compound & system & method & remark & result \\
\hline
reaction Hf(NH3)Cp2Cl* → HfCp2Cl* + NH3* on Hf/N-terminated HfN(100) & - & r2SCAN+rVV10//rev-vdW-DF2 & the same calculation in rev-vdW-DF2 missed its lab check & activation barrier relative to the adsorbed reactant 0.47 eV \\
RuCl2(CO)3* → RuCl2(CO)2* + CO* on NH/Ru(0001) (NH precoverage = 7.9 nm⁻²) & 1.02 nm² cell & r2SCAN+rVV10//rev-vdW-DF2 & the same calculation in rev-vdW-DF2 missed its lab check on clean surfaces' barriers; the layer rearranges into a higher form than its reference, and a lower one may exist; the barrier may be too high, as the path starts above the reactants' lowest state & activation barrier relative to the adsorbed reactant 0.39 eV \\
Ta(CH3O)4(NH3)* → Ta(CH3OH)(CH3O)3(NH2)* on the N-terminated ε-TaN(10-11) surface & - & rev-vdW-DF2 & this method missed its lab check & activation barrier relative to the adsorbed reactant 1.04 eV \\
dissociation of adsorbed Si2Cl6 into adsorbed SiCl2SiCl3 and adsorbed Cl on the Si-terminated (011) surface of IrSi (b < a < c setting) precovered with 19.1 Ir per nm² & 1.57 nm² cell & optB88-vdW//rev-vdW-DF2 & the same calculation in rev-vdW-DF2 missed its lab check on clean surfaces' barriers; the surface itself rearranges; the saddle is mainly another motion than the bond's breaking & activation barrier relative to the adsorbed reactant 0.12 eV; apparent activation barrier, referenced to the gas-phase reactant -0.78 eV \\
reaction Al(CH3CH(CH2)CH3)(Me-amd)* → Al(Me-amd)* + CH3CH(CH2)CH3* on Al/Cu-terminated θ-CuAl2(101) & Me-amd: N,N'-dimethylacetamidinate & optB88-vdW//rev-vdW-DF2 & the same calculation in rev-vdW-DF2 missed its lab check & activation barrier relative to the adsorbed reactant 0.69 eV \\
CH2CCHCCH* dissociation to CH2CCH* + CHC* on NiAl(100)-Al & - & rev-vdW-DF2 & this method missed its lab check & activation barrier relative to the adsorbed reactant 1.37 eV; apparent activation barrier, referenced to the gas-phase reactant -3.17 eV \\
reaction SiH2Cl2* → SiHCl2* + H* on Si-terminated MnP-type RhSi(011) (axes b < a < c) precovered with 10.1 F per nm² & 1.58 nm² cell & RPBE//rev-vdW-DF2 & the surface itself rearranges; the layer rearranges into a lower form than its reference; the layer has a lower arrangement that the search missed; counts from the reactant's rearranged layer; may include a further rebuilding of the surface; the reactant is unbound in this method, so this means little & activation barrier relative to the adsorbed reactant 0.52 eV \\
MoH2Cp2* → MoH2(Cp)* + (Cp)* on Mo(110) at an O precoverage of 11.4 nm⁻² & 1.75 nm² cell & r2SCAN+rVV10//rev-vdW-DF2 & the same calculation in rev-vdW-DF2 missed its lab check on clean surfaces' barriers; an adsorbate's ring lies on the surface, and has nearly left its metal; the layer has a lower arrangement that the search missed; the barrier may be far too high, as the path may not begin at the reactant's lowest pose; the saddle has no imaginary mode on a rigid slab; the layer rearranges into a higher form than its reference, and a lower one may exist & activation barrier relative to the adsorbed reactant 0.83 eV \\
the reaction SiH2I2* → SiHI2* + H* on Si-terminated tetragonal WSi2(112) precovered with 6.4 CH per nm² & 1.24 nm² cell & rev-vdW-DF2 & this method missed its lab check on clean surfaces' barriers; the surface itself rearranges; the layer rearranges into a higher form than its reference, and a lower one may exist; the saddle is mainly another motion than the bond's breaking & activation barrier relative to the adsorbed reactant 0.65 eV; activation energy of the reverse reaction from the separately adsorbed products 1.58 eV; ΔΔE_TS (covered − clean, each vs. gas phase) 0.49 eV \\
the reaction SiCl4* → SiCl3* + Cl* on Co/Si-terminated CoSi(100) precovered with 3.4 CO per nm² & 1.17 nm² cell & rev-vdW-DF2 & this method missed its lab check on clean surfaces' barriers; DFT didn't follow the whole path & activation barrier relative to the adsorbed reactant 0.47 eV; ΔΔE_TS (covered − clean, each vs. gas phase) -0.24 eV \\
surface reaction CH3CH* → CH3* + CH* over Al-terminated D0_23-ZrAl3(110) & - & optB88-vdW//rev-vdW-DF2 & the same calculation in rev-vdW-DF2 missed its lab check & activation barrier relative to the adsorbed reactant 1.82 eV \\
CH2CCHC* dissociation to CH2C* + CHC* on Ni2Al3(10-11)-Al & - & optB88-vdW//rev-vdW-DF2 & the same calculation in rev-vdW-DF2 missed its lab check & activation barrier relative to the adsorbed reactant 1.66 eV \\
reaction CH3* → CH2* + H* on Si-terminated NiSi2(111) precovered with 5.2 CH3 per nm² & 1.15 nm² cell & r2SCAN+rVV10//rev-vdW-DF2 & the same calculation in rev-vdW-DF2 missed its lab check on clean surfaces' barriers & activation barrier relative to the adsorbed reactant 1.64 eV; activation energy of the reverse reaction from the separately adsorbed products 0.84 eV; ΔΔE_TS (covered − clean, each vs. gas phase) -0.07 eV \\
SiH(CH3)2(a) → SiHCH3(a) + CH3(a) on the platinum (111) surface & - & RPBE//rev-vdW-DF2 & an earlier saddle may be higher; a reactant or product has no intact minimum; further bonds break past the saddle & activation barrier relative to the adsorbed reactant 0.28 eV \\
reaction Ru(acac)2(CO)2* → Ru(acac)2(CO)* + CO* on Al-terminated RuAl(100) precovered with 4.3 C2H5 per nm² & 1.61 nm² cell, acac: acetylacetonate & r2SCAN+rVV10//rev-vdW-DF2 & the same calculation in rev-vdW-DF2 missed its lab check on clean surfaces' barriers & activation barrier relative to the adsorbed reactant 2.36 eV; apparent activation barrier, referenced to the gas-phase reactant 0.60 eV \\
reaction Rh(CH2CHCHCH2)(Cp)* → Rh(CH2CHCHCH2)* + (Cp)* on Rh(211) precovered with 11.2 H per nm² & 1.78 nm² cell & r2SCAN+rVV10//rev-vdW-DF2 & the same calculation in rev-vdW-DF2 missed its lab check on clean surfaces' barriers; the slab's lower magnetic state isn't used & activation barrier relative to the adsorbed reactant 0.28 eV; apparent activation barrier, referenced to the gas-phase reactant -3.18 eV \\